With r2SCAN+rVV10, we obtain for the ligand transfer F* + B(CH3)3 → CH3* + BF(CH3)2, which hands CH3 to a top Zn atom (originally bonded to 5 F) on ZnF2(110) (1.65 nm² cell) a C-Zn distance of the newly formed bond in the product of 1.96 angstrom.